{"compound": "Ca3V2O8", "space_group": "C2/m", "system": "-2.25% uniaxial strain along [010]", "method": "r²SCAN", "longest distance from V to its first shell of neighbours [Å]": 1.735, "mean transverse strain [%]": 0.624}